Computed values

When FeCoPtNi (Pmmm) (+1% biaxial strain in the (001) plane) is calculated with GGA-PBEsol, the maximum first-shell Fe–neighbour separation r_max is 2.584 Å and the out-of-plane strain normal to (001) is -1.006 %.
We ran GGA-PBE on orthorhombic FeCoNi (Imm2) and found that its maximum first-shell Fe–neighbour separation r_max is 2.523 Å.